Calculated properties

Crystal	Space group	System	Theory	Remark	Formation energy [eV]	observed
orthorhombic ordered In₀.₂₅Ga₀.₇₅Sb	Amm2	neutral interstitial Ga (Gaᵢ), 32-atom cell, from the pure elements	RPBE	doubtful: it includes the strain energy of another functional's geometry	1.88	-
2H-aluminum nitride	-	neutral Al vacancy (V_Al), 36-atom cell, N-rich	PET-OMat-S (machine-learned potential)	-	6.55	-
Si	P-1	neutral Li interstitial, 32-atom cell, from the pure elements	RPBE	doubtful: it includes the strain energy of another functional's geometry	0.08	-
AgY	Pm-3m	neutral Ag vacancy, 32-atom cell, Y-rich	DFT-LDA	doubtful: it includes the strain energy of another functional's geometry	0.97	-
C54 titanium disilicide	Fddd	neutral Si vacancy (V_Si), 36-atom cell, Si-rich	DFT (PBE)	-	2.46	-
MgTaNbO6	P42nm	neutral Ta vacancy, 36-atom cell, from the pure elements	DFT (PBE)	-	16.92	-
rhombohedral ordered Sn₀.₂₅Si₀.₇₅	R-3m	neutral Si vacancy (V_Si) (next to 4 Si), 32-atom cell, Sn-rich	WC	doubtful: it includes the strain energy of another functional's geometry	3.16	-
rhombohedral GaYO₃	R32	neutral O vacancy (V_O) (next to 2 Ga and 2 Y), 40-atom cell, from the pure elements	DFT (PBEsol)	-	5.54	-
Ge2Sn	P-3m1	neutral Ge vacancy (next to 4 Ge), 24-atom cell, Sn-rich	PET-MAD-S 1.6 (machine-learned potential)	-	2.45	-
tetragonal SrSe₂	I4/mcm	neutral Sr vacancy (V_Sr), 24-atom cell, Se-rich	DFT (PBEsol)	-	0.96	-
hexagonal Al₂La₂I	P6₃/mmc	neutral I vacancy (V_I), 30-atom cell, from the pure elements	DFT (PBE)	doubtful: it includes the strain energy of another functional's geometry	3.77	-
hexagonal-diamond Ge	P63/mmc	neutral Ge vacancy, 36-atom cell, from the pure elements	DFT (PBEsol)	-	2.10	Ge (Fd-3m): vacancy formation energy 192.9 kJ/mol, or 1.999 eV